ordered Ga0.6Al0.4P0.8Sb0.2 (Cm, no. 8) / PBEsol / c: 16.28 Å / density ρ: 3.872 g/cm³ / average distance from each atom to its closest neighbor: 2.381 Å / mean separation ⟨d⟩ between antimony and its 4 closest neighbors: 2.565 Å